formula	space group	system	method	remark	result
reactant complex of the gas-phase protolysis Si(CH3)2(N(CH3)2)(OH) + H2O → Si(CH3)(N(CH3)2)(OH)2 + CH4	-	multiplicity = 1	ωB97X-D3(BJ)	-	relative entropy at 298 K and 1 bar (vs. separated reactants) -141.4 J/(mol K); sum of Hirshfeld charges on the atoms of the first reactant 0.02 e
a-In–Ga–Zn–O with cation ratio In:Ga:Zn = 3:2:1	-	O atom (bonded to 1 In, 1 Ga and 1 Zn; 3.67 Å from the defect) at an O vacancy holding one H (charge +1; as H on metal; the missing O was bonded to 1 In, 1 Ga and 1 Zn; nearest metals Ga at 1.8 Å, Zn at 1.9 Å, In at 2.3 Å, Ga at 3.2 Å and Ga at 3.5 Å)	DFT (r2SCAN)	such values missed their lab check; a learned potential made the glass	¹⁷O quadrupolar coupling constant C_Q 5.23 MHz; electric-field-gradient (EFG) asymmetry η 0.59
B substituting for Si at the coincidence interface of C54 TiSi2(001) with bcc Ta(110)	-	one solute atom per 1.18 nm², matched at 6:15 surface cells, rotated by 10.7°, Ta strained by 1.6% and 0.2%, with a the shortest axis and c the longest	RPBE	not checked against measurements; an idealized interface, with no sites tried inside the Ta; may depend strongly on the coverage	min E$_{seg}$ vs. substitutional solute in bulk TiSi$_{2}$ (E$_{seg}$ < 0: segregation favored) -1.58 eV
(101)-oriented alpha-cristobalite SiO$_{2}$ with 4.9 Q3 Si-OH surface sites per nm²	-	band of the O-H stretch of OH bonded to Hf (the 2nd highest in wavenumber of 3 such; one mode per cell) at the reacting site before the step Hf-O-H* + Zr(NMe2)4 → Hf-O-Zr(NMe2)3* + HNMe2 (earlier: HfCl4 binds at O-H and loses Cl as HCl, then H2O replaces the grafted group's Cl with OH, releasing HCl (three times)), A$_{cell}$ = 1.6 nm²	r2SCAN+rVV10	such values missed their lab check in r2SCAN+rVV10	band position (harmonic approximation) 3852 cm^-1; anharmonic frequency (Morse estimate) 3667 cm^-1; harmonic wavenumber after deuteration (H → D) 2806 cm^-1
a parallel bilayer of GaSe-type AlSe on ZrS2 in AbC BccB stacking	-	sites lettered from the bottom, anions in capitals, strained to a common lattice	rev-vdW-DF2 with spin-orbit coupling	not checked against measurements	highest valence-band energy minus the top-side vacuum energy, at 0.25 of the way from the Γ point to the K point -6.028 eV; VBM weight on layer 1 from the bottom 13 %; VBM weight on layer 2 from the bottom 87 %; CBM at M vs. vacuum (top surface) -5.348 eV; contribution of layer 1 from the bottom to the conduction band minimum 99 %; contribution of layer 2 from the bottom to the conduction band minimum 1 %
Si$_{0.5}$Ge$_{0.5}$(100)-(2×1) with the dangling bond of every dimer atom saturated by one Cl	-	C atom (in C4H10Ga; bonded to 2 H, C and Ga; one of 2 alike) of reacted GaEt3 (split into C4H10ClGa (with Cl from the slab, on Cl) and C2H5 (on Ge)), 0.82 nm⁻² coverage	r2SCAN+rVV10	one random arrangement of the alloy; other products may be lower	C-H bond distance 1.09 Å; length of the C–C bond 1.53 Å; C-Ga bond distance 1.96 Å; height relative to the topmost heavy atom of the surface before adsorption 1.8 Å
the reaction RhCl(CO)2* → RhCl(CO)* + CO* on Rh(111) precovered with 5.0 C2H5 per nm²	-	1.01 nm² cell	RPBE//rev-vdW-DF2	the layer rearranges into a higher form than its reference, and a lower one may exist; the saddle has no imaginary mode on a rigid slab	barrier height from the adsorbed reactant to the transition state 0.10 eV
amorphous HfO$_{2}$ surface carrying 6.7 × 10¹⁴ OH/cm²	-	band of the symmetric Si-C stretch of CH3 bonded to Si (one mode per cell) at the reacting site after the step O-H* + SiMe3(NMe2) → O-SiMe3* + HNMe2, A$_{cell}$ = 1.2 nm²	r2SCAN+rVV10	not checked against measurements; one small patch, and a learned potential made the glass; the product may have lower forms	out-of-plane IR intensity per cell 0.7 km/mol
two-layer HfSSe on HfSe$_{2}$ heterostructure in the AbC BaC stacking, with S-Hf-Se sequence from the bottom in the top layer	-	site order bottom to top, uppercase = anion, coherently strained layers	DFT (LDA)	not checked against measurements	valence band maximum with respect to the top-surface vacuum level -5.584 eV; E$_{CBM}$ w.r.t. the vacuum above the top surface -5.413 eV
Br-substituted ZnSe (F-43m, Se-site dopant fraction 6.25%, dopant concentration 1.4×10²¹ cm⁻³)	-	periodic charge-neutral doping, pristine r2SCAN lattice constants, SOC not included	TASK on r2SCAN geometries	not checked against measurements	cell volume times rms matrix element of the dopant potential between conduction states separated by 1.11 Å⁻¹ and lying 1.25 eV from the band edge 20 eV Å³
oxygen-deficient monoclinic HfO$_{2}$ (P21/c) with La at a cation fraction of 6.25%, compensating vacancies at 1.56% of the oxygen positions and plane-by-plane dopant filling of contiguous cation planes normal to the polar cell's b axis	-	σ = 0, Hf$_{30}$La$_{2}$O$_{63}$ supercell	DFT (PBEsol)	not checked against measurements	energy relative to the polar orthorhombic Pca2_1 phase -37.4 meV per formula unit
bare Mo(110)	-	band of the rock of CH3 bonded to Al (mixed with the rock of CH3 bonded to Al and Mo; the higher in wavenumber of 2 such; one mode per cell) at the reacting site after the step AlMe3 → AlMe2* + Me*, 1.1 nm² cell	DFT (PBEsol)	such values missed their lab check in r2SCAN+rVV10; the product may have lower forms	band position (harmonic approximation) 668 cm^-1
TiAl$_{3}$	I4/mmm	freestanding [001]-oriented nanowire, 0.75 nm in diameter,, D0₂₂ phase, 24 atoms per 1D unit cell, Al$_{18}$Ti$_{6}$	PBEsol on rescaled r2SCAN geometries	partly reconstructed from the ideal cut	highest atom-resolved magnetic moment 0.99 μB; min. on-site moment μ$_{min}$ (negative if antiparallel to μ$_{max}$) -0.96 μB; net magnetic moment per 24-atom cell (sum of atomic moments) 1.46 μB
a bilayer of PtSSe (S-Pt-Se from the bottom) on PtS2 in AbC CbA stacking	-	sites lettered from the bottom, anions in capitals, strained to a common lattice	optB86b-vdW	not checked against measurements	Δφ (electrostatic potential in vacuum, above minus below) 704.9 mV
a-In–Ga–Zn–O with cation ratio In:Ga:Zn = 1:2:1	-	O atom (neighbours Ga at 1.81 Å (which has 4 O), In at 2.07 Å (4 O), In at 2.42 Å (6 O); 2.03 Å from the defect) at an O vacancy (charge +2; the missing O was bonded to 1 In and 2 Ga; nearest metals Ga at 2.0 Å, In at 2.4 Å, Ga at 3.0 Å, Ga at 3.1 Å and Ga at 3.2 Å), 1 eV broadening, energies calibrated against the measured ZnO peak	r2SCAN with a full core hole	such values missed their lab check; a learned potential made the glass	O K-edge XANES onset energy at σ = 0.25 Mb 531.26 eV; O K-edge XAS centroid (528–548 eV) 538.17 eV; energy of the 1st of 4 peaks in the oxygen K-edge X-ray absorption spectrum 533.0 eV; O K-edge photoabsorption peak location (no. 2 of 4) 536.0 eV; O K-edge XANES peak position (peak 3 of 4) 538.5 eV; X-ray absorption peak energy E$_{p}$ (O K edge, 4th of 4 peaks) 544.1 eV
an O vacancy with added 2 F near the interface of monoclinic HfO2(001) on amorphous SiO2	-	2.5 Å into the monoclinic HfO2 from interface 1	hybrid DFT (HSE06)	one site in one model; involves a charge at which the stack's own anions bond to each other; this method missed its lab check	trap level E$_{t}$(+2/+1) above E$_{V}$ of monoclinic HfO$_{2}$ 0.92 eV
2H-MoS$_{2}$	P6$_{3}$/mmc	fluorine–carbon complex (F$_{S}$–C$_{S}$), 2H polytype, at the measured lattice, charge 0, C3v symmetry, atom: the defect's F, with 3 Mo and 1 C as neighbours	DFT (r2SCAN)	-	single-atom spring constant k$_{max}$ along the stiffest direction with all other atoms clamped 9.82 eV/Å²; on-site force constant along the intermediate principal axis (all other atoms fixed) 2.63 eV/Å²; on-site force constant along the softest direction (all other atoms fixed) 2.54 eV/Å²
gaseous ZrF4(AsH3)⁻	-	doublet, in loosely held pieces, anion of: (arsine)tetrafluorozirconium	ωB97X-D3(BJ)	-	shortest zirconium–fluorine distance 1.989 Å; interatomic distance d(Zr-As) 4.434 Å
C	Fd-3m	aluminum–aluminum complex (Al$_{C}$–Al$_{C}$), q = 0	DFT (r2SCAN)	such values missed their lab check; one k-point can split like atoms by about 0.3 eV	initial-state C 1s core-level shift (CLS) in binding energy vs. pristine bulk, mean over 3 atoms 1.7 Å from the defect centre -1.04 eV; initial-state C 1s core-level binding-energy shift relative to the perfect crystal, averaged over 3 atoms 2.6 Å from the defect center (3rd highest value among 3 site types at that distance) -2.52 eV; initial-state C 1s BE shift vs. pristine bulk (2-atom average, 2.6 Å from defect center, 2nd highest value of 3 site types there) -0.06 eV; initial-state C 1s core-level binding energy shift relative to pristine bulk, averaged over 3 atoms at 2.6 Å from the defect center (highest value among 3 inequivalent site types at that distance) 1.41 eV; initial-state C 1s core-level shift (CLS) in binding energy vs. pristine bulk, mean over 3 atoms 3.0 Å from the defect centre 1.30 eV
V_O near the HfO$_{2}$/GaAs(110) interface	-	5.4 Å deep in a-HfO$_{2}$ from interface 1 (top (110) surface of GaAs), 3-fold Hf-coordinated site	HISS	one site in one model; shallow levels aren't counted; a lower structure may be missing	thermodynamically stable charge state for E$_{F}$ at the GaAs valence band maximum 2 e; stable charge state for the Fermi level at the GaAs conduction band minimum 0.00 e
trisilylamine adsorbed on hydroxylated bixbyite In2O3(111), with 3.4 bridging OH per nm²	-	coverage 0.56 × 10¹⁴ cm⁻², molecular state	ωB97M-V//r2SCAN+rVV10	not checked against measurements; at best metastable, as a reacted form is lower in r2SCAN+rVV10; a bond of the surface opens	binding energy to the surface (negative if bound) -1.41 eV
Al$_{3}$InAs$_{4}$	P-43m	niobium-on-indium substitution (Nb$_{In}$), alloy with an ordered atomic arrangement	DD-RSH-CAM	a charge may not be stable	highest stable charge state 2 e; lowest stable charge state -1 e
beta-Ga2O3	C2/m	Te on O's site, charge +2, on the O site with 3 Ga at 1.84 to 1.94 Å, atom: Ga with 5 O at 1.91 to 2.15 Å and 1 Te at 2.53 Å, 2.5 Å from the defect	PBEsol ΔSCF on r2SCAN geometries	such values missed their lab check, which had only other elements	ΔE$_{B}$(Ga 2p) relative to the same site in the perfect lattice 0.51 eV; Ga 2p binding energy minus its site-averaged value in the defect-free lattice 0.45 eV
reaction H2* → 2 H* on Si-terminated PtSi(011) (axes b < a < c) precovered with 5.1 H per nm²	-	lateral cell area: 1.58 nm²	rev-vdW-DF2	-	H···H distance in the TS, breaking bond 1.21 Å; imaginary frequency of the transition state (magnitude, rigid slab) 878 cm^-1; net charge on the adsorbate at the saddle point (Bader partitioning) 0.02 e; ZPE correction to the forward barrier -0.01 eV
AlAs	F-43m	Be on Al's site at the As core of the perfect 60° dislocation, Burgers vector 1/2⟨110⟩, line along ⟨110⟩, glide plane (111), core structure: glide set, with a 5/7 ring and a single period, one defect per 16.1 Å of line	dielectric-dependent r2SCAN hybrid on r2SCAN geometries	the same calculation in r2SCAN missed its lab check in Si; includes the potential of a charged line, which depends on the cell	segregation energy from the bulk (charge state -1) to the dislocation core (charge state +1), Fermi level at mid-gap, sign chosen so that positive means attraction 0.16 eV
Y-doped polar orthorhombic HfO$_{2}$ (Pca2₁) with Y on 6.25% of cation sites and charge-compensating vacancies on 1.56% of O sites	-	(001) layer, -3% biaxial strain, one quasi-random Hf$_{30}$Y$_{2}$O$_{63}$ structure, lowest polarization-inversion path found with no constraint on the path, 32 formula units	r2SCAN+rVV10	not checked against measurements; the path passes a structure below both polar states	activation barrier for ferroelectric switching 26.3 meV per formula unit
amorphous In-Zn oxide (In:Zn = 2:1)	-	O atom (of a hydroxyl; neighbours In at 2.19 Å (which has 6 O), In at 2.23 Å (5 O), In at 2.23 Å (5 O); H at 0.986 Å; 0.99 Å from the defect) at interstitial H (charge +1; as a hydroxyl; nearest metals Zn at 2.3 Å, In at 2.6 Å, In at 2.7 Å, In at 2.7 Å and In at 2.8 Å)	r2SCAN ΔSCF	a learned potential made the glass; the structure isn't a minimum in HSE06; without the cell's charged background, about 0.2 eV higher per unit of positive charge	O 1s BE shift vs. mean O BE of the defect-free film 1.42 eV
w-AlN	-	titanium–oxygen complex (Ti$_{Al}$–O$_{N}$), charge +1, spin 1/2, about Cs symmetry, nucleus: Al with 4 N at 1.87 to 1.90 Å, 3.16 Å from the atom with the most spin, mean of 2 alike	hybrid DFT (HSE06)	-	²⁷Al nuclear quadrupole coupling constant (NQCC) -2.18 MHz; EFG asymmetry (V$_{xx}$ − V$_{yy}$)/V$_{zz}$ 0.18; spin-up minus spin-down electron count in the atom's Voronoi cell 0.004 electrons; s contribution to the site's PAW-sphere spin magnetisation 0.001 electrons; p contribution to the site's PAW-sphere spin magnetisation 0.002 electrons
individual Mo adatom at the Ag(111) B-step with triangular microfacets	-	-	transition-state theory on PBEsol with r2SCAN+rVV10's prefactor	the same calculation in r2SCAN+rVV10 missed its lab check on barriers; the adatom is metastable, as it's lower once it enters or rearranges the surface; the prefactor is assumed, and may be tenfold off; only a scale, as the barrier is under 3 kT	frequency per pathway of exchange descent at the step edge at 100 °C 9.9e+10 s⁻¹; frequency per pathway of exchange descent at the step edge at 250 °C 2e+11 s⁻¹; frequency per pathway of exchange descent at the step edge at 400 °C 2.9e+11 s⁻¹
aqueous-phase reaction of HF with SiH(SiH$_{3}$)$_{2}$-SiH$_{3}$ (Si cluster model) that breaks the Si-Si bond	-	1 explicit waters beyond the reactants, c(etchant) = 1 mol/L, associative	r2SCAN-D4/SMD//B3LYP-D4	this method missed its lab check	relative Gibbs energy of the pre-reactive complex (25 °C, separated reactants as zero) 26.4 kJ mol⁻¹; Gibbs energy of activation for TS1 measured from the separated reactants (Si-F formation and H transfer, 25 °C) 155.6 kJ mol⁻¹; Gibbs energy of the addition intermediate at 25 °C measured from the isolated reactants 146.0 kJ mol⁻¹; Gibbs free energy of TS2 (Si–Si cleavage and H transfer) relative to the separated reactants at 25 °C 160.4 kJ mol⁻¹; Gibbs energy ΔG of the post-reactive complex relative to the reactants at infinite separation (25 °C) -30.5 kJ mol⁻¹
gaseous HfCl4(OH2)	-	name: aquatetrachlorohafnium	binary-encounter-Bethe (BEB) theory on G0W0 levels//ωB97X-D3(BJ)	not checked against measurements	Maxwell-averaged electron ionisation rate coefficient ⟨σv⟩ at T$_{e}$ = 2 eV 3.5e-16 m³/s; Maxwell-averaged electron ionisation rate coefficient ⟨σv⟩ at T$_{e}$ = 3 eV 3.5e-15 m³/s; Maxwell-averaged electron ionisation rate coefficient ⟨σv⟩ at T$_{e}$ = 5 eV 2.6e-14 m³/s; Maxwell-averaged electron ionisation rate coefficient ⟨σv⟩ at T$_{e}$ = 10 eV 1.4e-13 m³/s
pristine (110) facet of rutile-phase GeO$_{2}$	-	etch step *OH + *OH → *O + H2O(g) (H2O forming from OH and a neighbouring OH; once the site has reacted with 2 HCl), 1.07 nm² slab model	rev-vdW-DF2//r2SCAN+rVV10	not checked against measurements; sensitive to the slab's thickness; the initial surface may have a lower form	forward barrier height ΔE‡ 2.07 eV; reverse barrier from the adsorbed products 0.78 eV